Computed values

r2SCAN gives a Ni substitutional on Pt (Ni_Pt) (site 3 of 3) in Pt5Au (space group P4/mmm, tetragonal) (Ni doping level: 20%) a density of electronic states g(E) within roughly 0.4 eV on either side of the Fermi level of 0.981 states/eV per atom, a spin polarisation near the Fermi level of -24.84 % and a maximum local spin moment of 1.064 μB.